First-principles data

Calculations on In3AlAs2Sb2 (P3m1) with PET-OMAD-S (machine-learned potential) (remark: without LO-TO splitting) yield a maximum zone-center phonon frequency (no LO-TO splitting) of 333 cm^-1. Calculations on BaAs<sub>2</sub> (P2<sub>1</sub>/m) with GGA-PBEsol (remark: without LO-TO splitting) yield a maximum zone-center phonon frequency (no LO-TO splitting) of 231 cm^-1. Calculations on ZrNiCuAl (F-43m) (-0.75% (001) biaxial strain) with GGA-PBEsol (remark: without LO-TO splitting) yield a maximum zone-center phonon frequency (no LO-TO splitting) of 285 cm^-1. With r²SCAN, we obtain for bismuth trioxide (Fdd2) (remark: doubtful: it relaxed to a cell whose proportions differ from the given one's by over 8%; without LO-TO splitting) a maximum zone-center phonon frequency (no LO-TO splitting) of 689 cm^-1. With HSE, we obtain for MgScPt (I4mm) (in the MgScNi lattice) (remark: without LO-TO splitting) a maximum zone-center phonon frequency (no LO-TO splitting) of 312 cm^-1. Calculations on CdBi<sub>4</sub>Sb<sub>4</sub>Se (R3m) with r²SCAN (remark: without LO-TO splitting) yield a maximum zone-center phonon frequency (no LO-TO splitting) of 196 cm^-1. With r²SCAN, we obtain for VFe<sub>4</sub>AlSi<sub>2</sub> (R-3m) (-2.25% (10-10) biaxial strain) (remark: without LO-TO splitting) a maximum zone-center phonon frequency (no LO-TO splitting) of 428 cm^-1. Calculations on Ba<sub>2</sub>PtAu (Amm2) (P = 6 GPa) with HSE (remark: without LO-TO splitting) yield a maximum zone-center phonon frequency (no LO-TO splitting) of 124 cm^-1.